First-principles data

crystal	symmetry	method	volume per atom [Å3/atom]
Cu2SnTe2S	No. 9	GGA-PBEsol	24.8
Cs2OsO4	No. 121	GGA-PBEsol	27.9